tetragonal RbGdTe4 (100) (space group P4/nbm, #125), film thickness 6.8 Å / r2SCAN meta-GGA / magnetic moment per atom 1.17 Bohr magnetons per atom
tetragonal BSi2P (space group I-42d, #122), arsenic-for-phosphorus substitution, substituted fraction x = 1/16 / TPSSh / calculated largest eigenvalue gap in the neighborhood of the Fermi level 0.832 eV / calculated E_LUMO − E_HOMO 0.832 eV
Ti4Fe2As3, (010)-oriented slab, film thickness ca. 11 Å, Miller–Bravais indices {10-10} in the hexagonal parent, Hf substitution at the outermost Ti positions / optPBE-vdW / magnetic moment per atom 0.35 Bohr magnetons per atom
TiMo7 (space group P4/mmm), neutral Ti-on-Mo antisite (site 4 of 4), 32-atom cell, Mo-rich / DFT (PBEsol) / E_f 0.55 eV
trigonal W5Cr3N8 (space group P3m1, #156) / r2SCAN meta-GGA / density of states N(E) averaged over approximately E_F ± 0.4 eV 0.397 states/eV per atom / spin polarization near the Fermi level 18.32 % / largest single-site spin moment (m_max) 1.821 μ_B
pilsenite (Bi4Te3) (space group R-3m, #166), silver-for-bismuth substitution (6-fold site), substituted fraction x = 1/16 / HSE06 hybrid DFT / substitution energy E_sub 0.56 eV
rhombohedral Pd2AuSn4 (0001) (space group R-3m, #166), film thickness 9.2 Å / MS-PBEl / E_vac − E_F 3.95 eV
trigonal SrBeSbH (space group P3m1, #156), bismuth-for-antimony substitution, substituted fraction x = 1/9 / r2SCAN meta-GGA / substitution energy E_sub 0.58 eV